Computed values

At the r2SCAN+rVV10 level, the etch step *TiCl2 + HCl(g) → *TiCl2-Cl + H (on 1 O), where Cl is shared with Ti (HCl splitting its H-Cl bond) on chlorinated (110) surface of rutile TiO2 bearing 2.6 Cl/nm² at terminal sites and 2.6 Cl/nm² at bridging sites (initial-state bond distances from one Ti at the site: 1.83, 1.84, 1.96 and 2.01 Å to O, 2.47 and 2.50 Å to Cl, surface cell of 1.15 nm²) (remark: includes the strain of a crowded layer; sensitive to the slab's thickness; the saddle covers only a later part of the step) shows a Bader charge of the reacting Ti at the TS of 2.26 e, a Bader charge of the reacting O at the TS of -1.25 e, a Bader charge of the reacting Cl at the TS of -0.43 e and a Bader charge of the reacting H at the TS of 0.43 e.

At the r2SCAN+rVV10 level, the reaction N-TiCl3* + H → N-TiCl2* + HCl (ligand's removal by a hydrogen atom; following N-H* + TiCl4 → N-TiCl3* + HCl; the grafted Ti is bonded to one N and two NH of the surface) on TiN(111) with a full monolayer of NH in the next-layer N positions (periodic surface cell, 0.93 nm²) shows a net Bader charge of the reacting Ti atom at the saddle point of 2.06 e, a net Bader charge of the reacting Cl atom at the saddle point of -0.53 e and a net Bader charge of the reacting H atom at the saddle point of -0.01 e.